DFT results

Calculations on a H interstitial defect (H_{i}) in m-GaTe with r2SCAN+rVV10 with HSE06 band edges yield a zero phonon line (hole capture at charge 0) of 1.31 eV, a relaxation energy (hole capture at charge 0) of 0.20 eV, a mean phonon energy (hole capture at charge 0) of 19 meV, a lower bound on the Huang Rhys factor (hole capture at charge 0) of 10.5, a classical barrier to nonradiative capture (hole capture at charge 0) of 1.58 eV and an emission peak if radiative (hole capture at charge 0) of 1.11 eV.
With DD-RSH-CAM, we obtain for a P interstitial defect (P_{i}) in 2H-WSe2 a zero phonon line (electron capture at charge 0) of 1.07 eV, a relaxation energy (electron capture at charge 0) of 0.07 eV, an emission peak if radiative (electron capture at charge 0) of 1.00 eV and an emission width at 300 K (electron capture at charge 0) of 0.14 eV.
With r2SCAN with HSE06 band edges, we obtain for S on O's site in Ag6Mo10O33 (P-1) (site 2i at 0.04 0.62 0.63) (remark: further charges may be stable) a zero phonon line (electron capture at charge +1) of 2.31 eV, a relaxation energy (electron capture at charge +1) of 0.52 eV, a mean phonon energy (electron capture at charge +1) of 62 meV, a classical barrier to nonradiative capture (electron capture at charge +1) of 1.53 eV, an emission peak if radiative (electron capture at charge +1) of 1.79 eV and an emission width at 300 K (electron capture at charge +1) of 0.46 eV.
With r2SCAN with HSE06 band edges, we obtain for a Be interstitial (Be_{i}) in ordered BeTe0.6Se0.4 (I-4m2) (remark: further charges may be stable) a zero phonon line (electron capture at charge +2) of 1.35 eV, a relaxation energy (electron capture at charge +2) of 0.55 eV, an emission peak if radiative (electron capture at charge +2) of 0.81 eV and an emission width at 300 K (electron capture at charge +2) of 0.40 eV.